SevenNet-l3i5 (machine-learned potential) gives the (110) face of orthorhombic HfTi₂AlN (Cmcm) (8.9 Å film) a surface energy of 1.50 J/m².
MACE-MPA-0 (machine-learned potential) gives substitutional Mo on the Nb site (Mo_Nb) (14-fold site) in tetragonal Ta₃Nb₄Fe (P4/mmm) (1 in 16) a substitution energy of 0.28 eV.
HSE06 gives the (110) surface of LuAg4 (I4/m) (9.4 Å film) a density of states within about 0.2 eV of the Fermi level of 0.329 states/eV per atom.
HSE03 gives the (110) surface of La5PtZn4 (P4/mmm) (5.2 Å film) a density of states within about 0.2 eV of the Fermi level of 1.112 states/eV per atom.
PET-OMat-S (machine-learned potential) predicts that monoclinic In₂Ga₂P₃As (Cm) has a volume of 24.4 Å³ per atom.
LDA predicts that the (100) face of orthorhombic BaMg₅Au₂ (Immm) (10.8 Å film) has a density of states within about 0.2 eV of the Fermi level of 0.555 states/eV per atom.
HSE06 gives monoclinic W₂SiN (P2) a volume of 12.7 Å³ per atom.
PBEsol+DMFT gives the (110) face of orthorhombic V₂AuS₄ (Imm2) (9.2 Å film) a largest lasting moment of a d shell in the paramagnet of 0.407 μB, a largest instantaneous moment of a d shell of 1.820 μB and a mass enhancement of the quasiparticles of 1.428.
r2SCAN+D3(BJ) gives a neutral O self-interstitial (Oᵢ) in hexagonal cadmium monoxide (CdO) (P6₃mc) (32-atom cell, O-rich) (remark: doubtful: it includes the strain energy of another functional's geometry) a defect formation energy of 1.35 eV.
HSE12s predicts that the (110) face of monoclinic Ag₃Zn₂F₈ (C2/m) (11.1 Å film) (remark: doubtful: it includes the strain energy of another functional's geometry) has a surface energy of 0.07 J/m².
vdW-DF3-opt2 gives a neutral Au monovacancy (V_Au) (site 2 of 6) in orthorhombic Au₁₂AgIn₃ (Amm2) (32-atom cell) a density of states within about 0.4 eV of the Fermi level of 0.316 states/eV per atom.
MACE-MPA-0 (machine-learned potential) gives Sc3Pd12In (P4/mmm) a bulk modulus of 132 GPa.
PBEsol+DMFT gives cubic MnRh₂Al (Fm3̄m) a largest lasting moment of a d shell in the paramagnet of 3.840 μB and a largest instantaneous moment of a d shell of 3.966 μB.
rev-vdW-DF2 predicts that monoclinic Bi₂Se₂S (C2/m) has a volume of 27.9 Å³ per atom.
r2SCAN+D3(BJ)+SOC gives substitutional S on the N site (S_N) in tetragonal LaIr₂B₂N (I4/mmm) (1 in 5) a density of states within about 0.4 eV of the Fermi level of 0.163 states/eV per atom.
r2SCAN+SOC gives monoclinic ZrTi₂MoN₂ (P2/m) a density of states within about 0.4 eV of the Fermi level of 0.466 states/eV per atom.